At the EV93 level, TlNaZn3O4 in Cm, no. 8 shows a mean electron mass of 0.79 m_e.
At the PBEsol level, W2NiAg in Pmm2, no. 25 (under 4 GPa) shows a density of states within about 0.2 eV of the Fermi level of 0.708 states/eV per atom and a mean Fermi velocity of 3.591 10⁵ m/s.
According to WC, KLuFeCl6 in P312, no. 149 has a largest spin moment on one atom of 3.587 μB.
According to vdW-DF, MgZr2ScRu2 in P4mm has a density of states within about 0.4 eV of the Fermi level of 0.687 states/eV per atom.
According to optB88-vdW, Pd3Pb4 in R-3m, no. 166 (constrained to the Pd3Sn4 lattice) has a density of states within about 0.2 eV of the Fermi level of 0.386 states/eV per atom.
According to WC, ZrTiCo2 in Fm-3m, no. 225 ((111) biaxial strain, ε∥ = -2.4%, ε⊥ = 0) has a density of states within about 0.2 eV of the Fermi level of 1.182 states/eV per atom, a mean Fermi velocity of 2.859 10⁵ m/s, a spin polarisation near the Fermi level of 2.28 % and a largest spin moment on one atom of 0.698 μB.
According to MACE-MPA-0 (machine-learned potential), BaGaO3 in Pm-3m, no. 221 has a lowest optical phonon at the zone centre (negative if imaginary) of 145.6 cm⁻¹.
At the r2SCAN+D3(BJ) level, V2ReS6 in Cm, no. 8 (uniaxial strain ∥ [010]: -0.75%) shows a lattice constant a of 5.437 Å, a lattice constant b of 9.332 Å, a lattice constant c of 6.214 Å, a density of 5.286 g/cm³, a mean distance to the nearest neighbour of 2.332 Å and a shortest distance from V to its first shell of neighbours of 2.328 Å.
At the PBEsol+D3(BJ) level, Cu2CdSiS2Se2 in C2, no. 5 (+1.5% [100]/[010] shear strain) shows a mean electron mass of 0.11 m_e.
According to r²SCAN, Hf3Co2NiSi3 in P3m1, no. 156 has an energy of formation of -0.4 eV/atom.
According to PBEsol, NiIr2Cu21 in P2/m, no. 10 has a volume of 12 Å³/atom.
At the r²SCAN level, P3-type NaVS2 (uniaxial strain ∥ [11-20]: +2%) (remark: not the ground state) shows a net moment of 0.5 μB/atom.